hybrid DFT (HSE06) gives fluorine interstitial close to the amorphous Al2O3/amorphous InGaZn4O7 interface (0.3 Å inward from interface 1 in amorphous Al2O3, bonded to 2 Al at q = +3 and to 1 Al + 1 Zn at q = -1) (remark: one site in one model; shallow levels aren't counted; includes a wider rearrangement of the stack; a charge that is stable in HSE06 wasn't tried in r2SCAN; the defect moves or rebonds away from this site; its depth differs with its charge) a thermodynamically stable charge state with E_F at the valence band maximum of amorphous InGaZn4O7 of 3 e and a most stable charge state when E_F lies at the CBM of a-InGaZn4O7 of -1 e.

DFT (r2SCAN) predicts that Hf-site Ga near the a-HfO2/a-InGaZn4O7 interface (d = 1.0 Å from interface 1 into a-HfO2, local coordination 7 × O) (remark: one site in one model; shallow levels aren't counted; includes a wider rearrangement of the stack) has a thermodynamically stable charge state with E_F at the valence band maximum of amorphous InGaZn4O7 of 1 e and a most stable charge state when E_F lies at the CBM of a-InGaZn4O7 of -1 e.